First-principles data

compound & symmetry & system & functional & remark & result \\
\hline
reaction 1/2 [RhCl(PF3)2]2(g) + 1/4 Si2H6(g) → Rh(s) + 2 PF3(g) + 1/2 SiCl2(g) + 3/4 H2(g) & - & - & ωB97M-V with measured sublimation enthalpies & this method missed its lab check & enthalpy change of the reaction at 298 K 0.51 eV \\
Ge(100)-2×1 with the dangling bond of every dimer atom saturated by one F & - & etch step (*Ge)2GeF2 + H(g) → (*Ge)GeHF2 + *Ge• (H• breaking the Ge-Ge back bond; once the site has reacted with 1 F2), 1.28 nm² supercell & r²SCAN+rVV10 & - & ZPE correction to the reaction energy (separated reactants → product) 0.20 eV \\
a-HfO2 (6.7 F/nm²) & - & intact adsorbed N2, adsorbed at a surface density of 0.84 × 10¹⁴ per cm² & r²SCAN on r²SCAN+rVV10 geometries & one small patch, and a learned potential made the glass; the surface is metastable, as it has a lower form & vacuum-level shift upon adsorption (vs. the adsorbate-free surface) -0.24 eV \\
hydroxylated α-Al2O3(0001) (15.3 bridging OH/nm²) & - & band of the O-H stretch of hydrogen-bonded OH bonded to two Al and Ru (the higher in wavenumber of 2 such; one mode per cell) at the reacting site after the step O-H* + RuCp2 → O-Ru(C5H5)* + CpH, 1.4 nm² supercell & rev-vdW-DF2 & such values missed their lab check in r2SCAN+rVV10; the product may have lower forms & harmonic vibrational frequency 3481 1/cm \\
Ta2C & P-3m1 & Zn migration by the interstitial mechanism & PBEsol on r²SCAN geometries & not checked against measurements & migration barrier within the (001) plane 3.71 eV; Em (3D), upper bound 4.57 eV; dissolution energy of Zn at the rate-limiting saddle point (reference: bulk zinc) 8.19 eV \\
GaN & - & oxygen-for-nitrogen substitution next to a gallium vacancy defect (O_{N}–Vac_{Ga}), total spin moment of 2 μB in the 0 charge state and 1 μB in the -1 charge state & r²SCAN + one-dimensional multiphonon theory with HSE06 coupling & the spin is unsure; other routes probably dominate; such values missed their lab check badly, and real capture can be far faster & hole capture cross-section σp at room temperature via direct multiphonon emission, defect charge q = -1 before capture 2.5e-16 cm² \\
M-phase (P21/c) Hf0.5Zr0.5O2 (-111) film with 8 layers of metal ions and vacuum on both sides & - & 44 Å² in-plane cell with alternate Hf and Zr layers, 4 O replaced by 4 × 2 F at each of the two surfaces & r²SCAN+rVV10 & not checked against measurements & mean cation q_Bader (cation layer 1 from the surface, two-face average) 2.73 e; mean cation q_Bader (cation layer 2 from the surface, two-face average) 2.68 e; mean cation q_Bader (cation layer 3 from the surface, two-face average) 2.66 e; mean cation q_Bader (cation layer 4 from the surface, two-face average) 2.67 e \\
the reaction Ir(CH2CHCH2)3* + H* → Ir(CH2CHCH2)2* + CH3CHCH2* on Ir(100) & - & - & rev-vdW-DF2 & this method puts whole depositions too far uphill & ΔE_rxn (species adsorbed separately) -3.60 eV \\
reaction SiH2Cl2* → SiH2Cl* + Cl* on Si-terminated MnP-type RhSi(011) (axes b < a < c) precovered with 8.8 Cl per nm² & - & 1.58 nm² surface supercell & harmonic transition-state theory on rev-vdW-DF2 & this method missed its lab check on clean surfaces' barriers; the layer rearranges into a higher form than its reference, and a lower one may exist; an adsorbed state may be short-lived & log10 kb (s⁻¹ per site, unit coverages) at 300 °C -1.5 \\
the aqueous cleavage of the Si-O bond of Si(CH3)(OH)2-OSiH3 (a cluster model of a low-k organosilicate) by HF2⁻ & - & 2 further explicit waters, etchant at 1 mol/L, associative path & PBE0-D3(BJ)/SMD//B3LYP-D4 & this method missed its lab check & maximum Gibbs energy rise from the reactants or any minimum to a later transition state at 25 °C 59.9 kJ mol⁻¹; base-10 logarithm of the per-bond Eyring rate in s⁻¹ at 25 °C and an etchant concentration of 1 mol L⁻¹ 2.3 \\
Zn2SnO4 (P4122), with 12.5% of Zn replaced by Ga (3.1 × 10^21 cm^-3) & - & ordered array of neutral impurities, 6 nearest-neighbor O, pure host's r2SCAN lattice, local symmetry 2, spin-orbit coupling neglected & TASK on r²SCAN geometries & not checked against measurements; another form is close in energy, and other methods may prefer it; the valence band edge is ill-defined & energy of the lowest VBM-derived level in the doped crystal relative to the undoped VBM -1.197 eV; spectral weight of the lowest sublevel of the split valence band edge 8 %; change in energy with doping of the next-to-lowest level arising from valence band edge splitting -0.109 eV; weight of the second-lowest split VBM level in the spectral function 49 %; ΔEVB of the third-lowest split valence band edge level on doping 0.045 eV; share of spectral weight in the third-lowest sublevel of the split VBM 26 % \\
amorphous In-Zn oxide (In:Zn = 1:1) & - & Zn atom (bonded to 4 O; 2.05 Å from the defect) at an O vacancy with one H 3.6 Å away (charge -1; as H on metal; the missing O was bonded to 1 In and 3 Zn; the metals nearest to the vacant site are In at 2.0 Å, Zn at 2.1 Å, In at 2.4 Å, In at 2.6 Å and Zn at 3.1 Å) & HSE06 on r²SCAN geometries & such values missed their lab check; a learned potential made the glass; it may ionize in a larger cell; metals trap two of the electrons, and in HSE06 such forms are almost never as stable as charge +1 & ⁶⁷Zn quadrupole coupling C_Q (eQV_zz/h) 18.5 MHz \\
AlN (10-10) face with all top aluminum sites singly occupied by OH and all top nitrogen sites singly occupied by hydrogen & - & Ti atom (bonded to 4 Cl, and to 2 O of the surface) of intact adsorbed TiCl4, adsorbed at a surface density of 1.08 × 10¹⁴ per cm² & HSE06 ΔSCF on r²SCAN+rVV10 geometries & not checked against measurements; the surface is metastable, as it has a lower form; less sure, as electrons probably drifted into a level that the hole pulls down; less sure for a transition metal in a compound & XPS chemical shift of Ti 2p3/2 vs. Ti bonded to 4 Cl in TiCl4(g) -1.74 eV \\
non-crystalline In-Zn oxide of metal composition In:Zn = 2:1 & - & O atom (bonded to 3 In and 1 Zn; 3.51 Å from the defect) (the lower in coupling of 2 such) at an O vacancy holding one H (charge -1; as H on metal; the missing O was bonded to 3 In; nearest metals In at 1.8 Å, In at 2.1 Å, In at 2.7 Å, In at 3.5 Å and In at 3.6 Å) & LAK on r²SCAN geometries & such values missed their lab check; a learned potential made the glass; it may ionize in a larger cell; metals trap two of the electrons, and in HSE06 such forms are almost never as stable as charge +1 & C_Q(¹⁷O) 1.57 MHz \\
CH3NH(ads) → CH3N(ads) + H(ads) on Al/Cu-terminated η2-CuAl(001) in the b < c < a axis setting & - & - & optB88-vdW//rev-vdW-DF2 & not checked against measurements & ΔE_rxn (species adsorbed separately) 0.56 eV \\
Cl-modified Al(111) (10.9 Cl nm⁻² added to the bare surface) & - & recoil ejection of Cl from the surface, single trajectory, topmost Cl bonded to 1 surface Al atom and given 6.867 eV of kinetic energy along the outward normal, 0.83 nm² supercell, T = 0 K & r²SCAN molecular dynamics & - & restoring force F acting on the recoiling Cl atom at 8.89 fs 3.01 eV/Å; restoring force F acting on the recoiling Cl atom at 19.15 fs 2.74 eV/Å; restoring force F acting on the recoiling Cl atom at 29.11 fs 2.23 eV/Å; restoring force F acting on the recoiling Cl atom at 43.26 fs 1.39 eV/Å; restoring force F acting on the recoiling Cl atom at 60.02 fs 0.79 eV/Å; restoring force F acting on the recoiling Cl atom at 79.07 fs 0.42 eV/Å \\
CH2C(C)CH adsorbed on the Al/Ru-terminated RuAl(110) surface & - & - & rev-vdW-DF2 & - & minimum adsorbate–surface C–Ru distance 1.86 Å; minimum adsorbate–surface C–Al distance 2.18 Å; max. C-C bond length (adsorbate) 1.49 Å; longest C-H bond length in the adsorbate 1.11 Å \\
the gas-phase abstraction Rh(EtCp)(chd) + Br → Rh(cyclo[C(CH2CH2)CHCHCHCH])(chd) + HBr & - & chd: 1,3-cyclohexadiene & ωB97M-V//ωB97X-D3(BJ) & this method missed its lab check on transition metals' reaction enthalpies & enthalpy change from reactants to products at 298 K 63.6 kJ mol⁻¹; reaction Gibbs energy ΔrG at 100 °C and 1 bar 51.8 kJ mol⁻¹; reaction Gibbs energy ΔrG at 200 °C and 1 bar 48.2 kJ mol⁻¹; reaction Gibbs energy ΔrG at 300 °C and 1 bar 44.4 kJ mol⁻¹; reaction Gibbs energy ΔrG at 400 °C and 1 bar 40.5 kJ mol⁻¹ \\
the reaction cyclo[C(CH2CH3)CH2CH2CH2CH2]* → cyclo[C(CH2CH3)CH2CH2CH2CH]* + H* on Co/Si-terminated CoSi2(110) & - & - & RPBE//rev-vdW-DF2 & not checked against measurements & ΔE_rxn (species adsorbed separately) -0.05 eV \\
(33-65) twin boundary of WC-structured TaN & - & - & r²SCAN & not checked against measurements; a lower structure may exist & GB energy 3.364 J/m^2; excess volume normalized by grain boundary area 0.81 Å \\
wurtzite-phase AlN(0001) film with top and bottom NiAl(110) electrodes shorted together & - & 8 cation planes thick, CsCl-type NiAl strained to fit the film, abrupt single-domain model, polarized from bottom to top, with one N moved from the film's outermost layer into the electrode at the top interface, one per 42 Å², neutral cell & LDA on r²SCAN+rVV10 geometries & not checked against measurements; the electrode is strained by up to 6.0%; includes a slide or shear of the stack; includes the electrode's rearranging & ΔE for N transfer (film → electrode) 4.10 eV \\
p(2×2) asymmetric-dimer model of clean Si(100) & - & one impact of a neutral 75 eV Ar atom, 0° incidence, aimed 0.1 Å from the midpoint of the widest opening between the uppermost atoms, line of flight 2.00 Å from a Si atom lying 1.4 Å beneath the top and 0.10 Å from another Si atom lying 2.7 Å beneath the top, T_slab = 0 K, at the force maximum on the projectile & r²SCAN+rVV10 on r²SCAN geometries & not checked against measurements; one trajectory, not a mean & E_pot − E_pot(slab at rest, projectile at ∞) 33.96 eV \\
non-crystalline In-Zn oxide of metal composition In:Zn = 1:2 & - & In atom (bonded to 6 O; 2.70 Å from the defect) at interstitial H (charge -1; as a hydroxyl; nearest metals Zn at 2.4 Å, Zn at 2.4 Å, In at 2.6 Å, In at 2.7 Å and Zn at 2.7 Å) & HSE06 on r²SCAN geometries & such values missed their lab check, which had only other elements; a learned potential made the glass; it may ionize in a larger cell; metals trap two of the electrons, and in HSE06 such forms are almost never as stable as charge +1; includes a lasting rearrangement of the glass & C_Q(¹¹⁵In) 217 MHz \\
surface reaction RuOF4_ads → RuOF3_ads + F_ads on Ru(0001) with 5.9 × 10¹⁴ cm⁻² of preadsorbed CH3 & - & 1.02 nm² surface supercell & optB88-vdW//rev-vdW-DF2 & the same calculation in rev-vdW-DF2 missed its lab check on clean surfaces' barriers; the saddle has no imaginary mode on a rigid slab; any barrier to entering the layer is left out & apparent activation energy relative to the gas-phase reactant -4.28 eV \\